Calculated properties

[scalar-relativistic MP2] As + Sb system (two neutral atoms in free space), b = 0 trajectory on the lowest electronic state found, as a function of relative translational energy (remark: not checked against measurements): r_min(E = 1 eV) = 1.843 angstrom, r_min(E = 3 eV) = 1.773 angstrom, r_min(E = 10 eV) = 1.624 angstrom, r_min(E = 30 eV) = 1.414 angstrom, r_min(E = 100 eV) = 1.140 angstrom, r_min(E = 300 eV) = 0.904 angstrom
[scalar-relativistic MP2] an isolated pair of neutral C and Se atoms, lowest electronic state found, head-on collision, by centre-of-mass energy (remark: not checked against measurements): r_min(E = 1000 eV) = 0.3759 angstrom, r_min(E = 3000 eV) = 0.2298 angstrom
[scalar-relativistic LDA] Pd + In system (two neutral atoms in free space), b = 0 trajectory on the lowest electronic state found, as a function of relative translational energy (remark: not checked against measurements): r_min(E = 1000 eV) = 0.707 angstrom, r_min(E = 3000 eV) = 0.511 angstrom
[scalar-relativistic r2SCAN] Ca + Re system (two neutral atoms in free space), b = 0 trajectory on the lowest electronic state found, as a function of relative translational energy (remark: not checked against measurements): r_min(E = 300 eV) = 0.843 angstrom, r_min(E = 1000 eV) = 0.615 angstrom, r_min(E = 3000 eV) = 0.4373 angstrom
[scalar-relativistic r2SCAN] Mo + Ru system (two neutral atoms in free space), b = 0 trajectory on the lowest electronic state found, as a function of relative translational energy (remark: not checked against measurements): r_min(E = 1000 eV) = 0.679 angstrom, r_min(E = 3000 eV) = 0.4812 angstrom
[scalar-relativistic ωB97M-V] He + Sr system (two neutral atoms in free space), b = 0 trajectory on the lowest electronic state found, as a function of relative translational energy (remark: not checked against measurements): r_min(E = 1000 eV) = 0.2491 angstrom, r_min(E = 3000 eV) = 0.1414 angstrom
[scalar-relativistic MP2] Sc + In system (two neutral atoms in free space), b = 0 trajectory on the lowest electronic state found, as a function of relative translational energy (remark: not checked against measurements): r_min(E = 1 eV) = 2.233 angstrom, r_min(E = 10 eV) = 1.701 angstrom, r_min(E = 30 eV) = 1.419 angstrom, r_min(E = 100 eV) = 1.103 angstrom, r_min(E = 300 eV) = 0.836 angstrom, r_min(E = 1000 eV) = 0.603 angstrom
[scalar-relativistic r2SCAN] Fe + W system (two neutral atoms in free space), b = 0 trajectory on the lowest electronic state found, as a function of relative translational energy (remark: not checked against measurements; lacks spin-orbit coupling, which matters here): r_min(E = 1 eV) = 1.623 angstrom, r_min(E = 3 eV) = 1.546 angstrom, r_min(E = 10 eV) = 1.412 angstrom, r_min(E = 30 eV) = 1.249 angstrom, r_min(E = 100 eV) = 1.039 angstrom
[scalar-relativistic MP2] Ni + Os system (two neutral atoms in free space), b = 0 trajectory on the lowest electronic state found, as a function of relative translational energy (remark: not checked against measurements; lacks spin-orbit coupling, which matters here): r_min(E = 30 eV) = 1.289 angstrom, r_min(E = 100 eV) = 1.067 angstrom
[scalar-relativistic ωB97M-V] Be + Kr system (two neutral atoms in free space), b = 0 trajectory on the lowest electronic state found, as a function of relative translational energy (remark: not checked against measurements): r_min(E = 1 eV) = 2.243 angstrom, r_min(E = 3 eV) = 1.763 angstrom, r_min(E = 10 eV) = 1.375 angstrom, r_min(E = 30 eV) = 1.085 angstrom, r_min(E = 100 eV) = 0.773 angstrom, r_min(E = 300 eV) = 0.532 angstrom
[scalar-relativistic ωB97M-V] an isolated pair of neutral Ag and La atoms, lowest electronic state found, head-on collision, by centre-of-mass energy (remark: not checked against measurements): r_min(E = 1 eV) = 2.169 angstrom, r_min(E = 3 eV) = 2.009 angstrom, r_min(E = 10 eV) = 1.754 angstrom, r_min(E = 30 eV) = 1.497 angstrom, r_min(E = 100 eV) = 1.218 angstrom, r_min(E = 300 eV) = 0.981 angstrom
[scalar-relativistic r2SCAN] Zn + Hg system (two neutral atoms in free space), b = 0 trajectory on the lowest electronic state found, as a function of relative translational energy (remark: not checked against measurements): r_min(E = 1 eV) = 2.201 angstrom, r_min(E = 3 eV) = 1.964 angstrom, r_min(E = 10 eV) = 1.688 angstrom, r_min(E = 30 eV) = 1.432 angstrom, r_min(E = 100 eV) = 1.155 angstrom, r_min(E = 300 eV) = 0.908 angstrom
[scalar-relativistic PBE0] Be + Au system (two neutral atoms in free space), b = 0 trajectory on the lowest electronic state found, as a function of relative translational energy (remark: not checked against measurements): r_min(E = 1000 eV) = 0.3969 angstrom, r_min(E = 3000 eV) = 0.254 angstrom
[scalar-relativistic r2SCAN] K + Sb system (two neutral atoms in free space), b = 0 trajectory on the lowest electronic state found, as a function of relative translational energy (remark: not checked against measurements): r_min(E = 1000 eV) = 0.601 angstrom, r_min(E = 3000 eV) = 0.4071 angstrom
[scalar-relativistic LDA] an isolated pair of neutral Mg and Ga atoms, lowest electronic state found, head-on collision, by centre-of-mass energy (remark: not checked against measurements): r_min(E = 1000 eV) = 0.4499 angstrom, r_min(E = 3000 eV) = 0.2978 angstrom
[scalar-relativistic r2SCAN] K + W system (two neutral atoms in free space), b = 0 trajectory on the lowest electronic state found, as a function of relative translational energy (remark: not checked against measurements; lacks spin-orbit coupling, which matters here): r_min(E = 1 eV) = 2.217 angstrom, r_min(E = 3 eV) = 1.973 angstrom, r_min(E = 10 eV) = 1.663 angstrom, r_min(E = 30 eV) = 1.380 angstrom, r_min(E = 100 eV) = 1.084 angstrom
[scalar-relativistic Hartree-Fock] Nb + Tl system (two neutral atoms in free space), b = 0 trajectory on the lowest electronic state found, as a function of relative translational energy (remark: not checked against measurements; lacks spin-orbit coupling, which matters here): r_min(E = 1 eV) = 2.365 angstrom, r_min(E = 3 eV) = 2.163 angstrom, r_min(E = 10 eV) = 1.881 angstrom, r_min(E = 30 eV) = 1.585 angstrom, r_min(E = 100 eV) = 1.256 angstrom
[scalar-relativistic CCSD(T)] S + Fe system (two neutral atoms in free space), b = 0 trajectory on the lowest electronic state found, as a function of relative translational energy (remark: not checked against measurements): r_min(E = 1000 eV) = 0.4679 angstrom, r_min(E = 3000 eV) = 0.3117 angstrom
[scalar-relativistic PBE0] F + Sn system (two neutral atoms in free space), b = 0 trajectory on the lowest electronic state found, as a function of relative translational energy (remark: not checked against measurements): r_min(E = 1000 eV) = 0.4829 angstrom, r_min(E = 3000 eV) = 0.3149 angstrom
[scalar-relativistic r2SCAN] an isolated pair of neutral Mo and Tc atoms, lowest electronic state found, head-on collision, by centre-of-mass energy (remark: not checked against measurements): r_min(E = 1000 eV) = 0.675 angstrom, r_min(E = 3000 eV) = 0.4783 angstrom
[scalar-relativistic ωB97M-V] an isolated pair of neutral Cu and Bi atoms, lowest electronic state found, head-on collision, by centre-of-mass energy (remark: not checked against measurements; lacks spin-orbit coupling, which matters here): r_min(E = 1 eV) = 1.925 angstrom, r_min(E = 3 eV) = 1.824 angstrom, r_min(E = 10 eV) = 1.635 angstrom, r_min(E = 30 eV) = 1.414 angstrom, r_min(E = 100 eV) = 1.151 angstrom
[scalar-relativistic ωB97M-V] He + Al system (two neutral atoms in free space), b = 0 trajectory on the lowest electronic state found, as a function of relative translational energy (remark: not checked against measurements): r_min(E = 1 eV) = 1.693 angstrom, r_min(E = 3 eV) = 1.319 angstrom, r_min(E = 10 eV) = 1.006 angstrom, r_min(E = 30 eV) = 0.765 angstrom, r_min(E = 100 eV) = 0.515 angstrom, r_min(E = 300 eV) = 0.3011 angstrom
[scalar-relativistic r2SCAN] an isolated pair of neutral K and Fe atoms, lowest electronic state found, head-on collision, by centre-of-mass energy (remark: not checked against measurements): r_min(E = 1000 eV) = 0.4915 angstrom, r_min(E = 3000 eV) = 0.3288 angstrom
[scalar-relativistic MP2] Lu + Au system (two neutral atoms in free space), b = 0 trajectory on the lowest electronic state found, as a function of relative translational energy (remark: not checked against measurements): r_min(E = 1 eV) = 1.897 angstrom, r_min(E = 3 eV) = 1.830 angstrom, r_min(E = 10 eV) = 1.679 angstrom, r_min(E = 30 eV) = 1.478 angstrom, r_min(E = 100 eV) = 1.221 angstrom, r_min(E = 300 eV) = 0.992 angstrom
[scalar-relativistic PBE0] Ge + La system (two neutral atoms in free space), b = 0 trajectory on the lowest electronic state found, as a function of relative translational energy (remark: not checked against measurements): r_min(E = 1000 eV) = 0.666 angstrom, r_min(E = 3000 eV) = 0.4715 angstrom
[scalar-relativistic PBE0] Ru + Bi system (two neutral atoms in free space), b = 0 trajectory on the lowest electronic state found, as a function of relative translational energy (remark: not checked against measurements; lacks spin-orbit coupling, which matters here): r_min(E = 1 eV) = 2.034 angstrom, r_min(E = 3 eV) = 1.939 angstrom, r_min(E = 10 eV) = 1.766 angstrom, r_min(E = 30 eV) = 1.546 angstrom, r_min(E = 100 eV) = 1.269 angstrom
[scalar-relativistic MP2] Si + K system (two neutral atoms in free space), b = 0 trajectory on the lowest electronic state found, as a function of relative translational energy (remark: not checked against measurements): r_min(E = 1 eV) = 2.143 angstrom, r_min(E = 3 eV) = 1.932 angstrom, r_min(E = 10 eV) = 1.550 angstrom, r_min(E = 30 eV) = 1.250 angstrom, r_min(E = 100 eV) = 0.953 angstrom, r_min(E = 300 eV) = 0.660 angstrom
[scalar-relativistic CCSD(T)] Ge + Sn system (two neutral atoms in free space), b = 0 trajectory on the lowest electronic state found, as a function of relative translational energy (remark: not checked against measurements): r_min(E = 1 eV) = 1.902 angstrom, r_min(E = 3 eV) = 1.798 angstrom, r_min(E = 10 eV) = 1.609 angstrom, r_min(E = 30 eV) = 1.381 angstrom, r_min(E = 100 eV) = 1.117 angstrom, r_min(E = 300 eV) = 0.891 angstrom
[scalar-relativistic Hartree-Fock] Fe + Cs system (two neutral atoms in free space), b = 0 trajectory on the lowest electronic state found, as a function of relative translational energy (remark: not checked against measurements): r_min(E = 3 eV) = 2.409 angstrom, r_min(E = 10 eV) = 1.821 angstrom, r_min(E = 30 eV) = 1.451 angstrom, r_min(E = 100 eV) = 1.122 angstrom, r_min(E = 300 eV) = 0.874 angstrom, r_min(E = 1000 eV) = 0.626 angstrom
[scalar-relativistic LDA] Hg + Tl system (two neutral atoms in free space), b = 0 trajectory on the lowest electronic state found, as a function of relative translational energy (remark: not checked against measurements): r_min(E = 300 eV) = 1.067 angstrom, r_min(E = 1000 eV) = 0.808 angstrom, r_min(E = 3000 eV) = 0.605 angstrom
[scalar-relativistic PBE0] Ge + Tc system (two neutral atoms in free space), b = 0 trajectory on the lowest electronic state found, as a function of relative translational energy (remark: not checked against measurements): r_min(E = 1000 eV) = 0.618 angstrom, r_min(E = 3000 eV) = 0.4448 angstrom
[scalar-relativistic ωB97M-V] Pt + Au system (two neutral atoms in free space), b = 0 trajectory on the lowest electronic state found, as a function of relative translational energy (remark: not checked against measurements): r_min(E = 300 eV) = 1.030 angstrom, r_min(E = 1000 eV) = 0.787 angstrom, r_min(E = 3000 eV) = 0.594 angstrom